At the DFT (r2SCAN) level, cubic Si$_{33}$C$_{31}$ (P-43m, cubic) shows an atomic volume of 10.6 A^3/atom.